DFT results

Calculations on a Zn atom (bonded to 4 O; 3.44 Å from the defect) at an O vacancy (charge 0; the missing O was bonded to 3 In; nearest metals In at 1.7 Å, In at 1.9 Å, In at 2.0 Å, Zn at 3.1 Å and Zn at 3.4 Å) in amorphous InGaZnO4 of low density (4.75 g/cm³) with r²SCAN (remark: not checked against measurements; a learned potential made the glass; with the core hole its sign may differ) yield an initial-state Zn 1s core-level shift (CLS) from the mean Zn binding energy in the defect-free film of -0.12 eV and an initial-state Zn 1s core-level binding energy shift relative to the same atom in the defect-free structure of -0.02 eV. Calculations on a Sr-for-Hf substitution paired with a C-for-O substitution in monoclinic HfO2 (P21/c) (charge +2, at a 3-fold site of O, C1 symmetry, local vibrational mode: the highest of 3, mainly a stretch of O-C) with r²SCAN (remark: its lab check passed, but had no case like this) yield a Δω_harm (¹²C→¹³C at defect C) of -31.9 cm-1 and a harmonic wavenumber shift Δν for ¹⁸O-for-¹⁶O substitution at one oxygen atom 1.30 Å from the defect's carbon of -23.5 cm-1.